Simulation summary

Calculations on a (100) slab of Mg$_3$MnO$_4$ (I4/mmm, #139) (8.5 Å thin film) with PBEsol+DMFT (remark: not the ground state) yield a theoretical bandgap energy of 3.0 eV.

With r²SCAN, we obtain for a (11$\bar{2}$0) slab of Ba$_2$Pd$_6$AlSb (R$\bar{3}$m, #166) (6.8 Å thin film) a theoretical bandgap energy of 0.0 eV.

With HISS, we obtain for a (100) slab of CoIn$_2$ (Fddd, #70) (5.2 Å thin film) a theoretical bandgap energy of 0.0 eV.

With HISS, we obtain for a (110) slab of L21 TiCu$_2$Al (4.2 Å thin film) a theoretical bandgap energy of 0.0 eV.

Calculations on a (010) slab of GaAl$_2$As$_2$Sb (Imm2, #44) (18.5 Å thin film) with PBEsol yield a theoretical bandgap energy of 0.5 eV.

With HSE03, we obtain for the (100) surface of SrScP (P4/nmm) (22.9 Å film) a theoretical bandgap energy of 0.0 eV.

Calculations on V$_3$Cr$_3$W$_2$ (R$\bar{3}$m, #166) with r²SCAN yield a theoretical bandgap energy of 0.0 eV.

With r²SCAN, we obtain for a (110) slab of CuGeP$_2$ (I$\bar{4}$2d, #122) (5.6 Å thin film) a theoretical bandgap energy of 0.0 eV.

Calculations on MgLaAgIn (F$\bar{4}$3m, #216) with HSE03+SOC yield a theoretical bandgap energy of 0.0 eV.

Calculations on a (100) slab of Nb$_7$Ru (I4/mmm, #139) (9.1 Å thin film) with PBEsol yield a theoretical bandgap energy of 0.0 eV.

With PBEsol, we obtain for the (100) surface of BaLaS2F (P4/nmm) (6.3 Å film) a theoretical bandgap energy of 0.4 eV.

Calculations on a (11$\bar{2}$0) slab of InAlTe$_2$ (R3m, #160) (10.1 Å thin film) with HSE06 yield a theoretical bandgap energy of 0.7 eV.